First-principles data

Calculations on a random mixed crystal of LuNi₀.₇₅Mn₀.₂₅O₃ (Pnma, no. 62) with r2SCAN+U yield an energy of formation of -2.65 eV per atom.
With r²SCAN, we obtain for a random mixed crystal of Ge₀.₃₃₃Si₂.₆₆₇N₄ (P6₃/m, no. 176) an energy of formation of -1.16 eV per atom.
Calculations on KScMo2O8 (P-3m1) with r²SCAN yield an energy of formation of -2.58 eV per atom.
Calculations on BaCuGa₂ (Cmcm, no. 63) with r²SCAN yield an energy of formation of -0.41 eV per atom.
Calculations on MgZr₅N₆ (C2/m, no. 12) with r²SCAN yield an energy of formation of -1.84 eV per atom.
With r²SCAN, we obtain for a random alloy of Mg0.625Zn0.375SiN2 (Pna21) an energy of formation of -1.22 eV per atom.
With r²SCAN, we obtain for Sc₂MgO (R3̄m, no. 166) an energy of formation of -1.58 eV per atom.
With r2SCAN+U, we obtain for a random mixed crystal of SrV₀.₅Ru₀.₅O₃ (Pm3̄m, no. 221) an energy of formation of -2.54 eV per atom.
Calculations on pyrochlore Lu₂Ti₂O₇ with r²SCAN yield an energy of formation of -3.60 eV per atom.
With r²SCAN, we obtain for a random mixed crystal of MnPt₀.₂₅Ir₀.₇₅ (P4/mmm, no. 123) an energy of formation of -0.52 eV per atom.
Calculations on Sr₁₄Sn₃As₁₂ (R3, no. 146) with r2SCAN+rVV10 yield an energy of formation of -1.24 eV per atom.
Calculations on HfVS4 (C2/m) with r2SCAN+rVV10 yield an energy of formation of -1.35 eV per atom.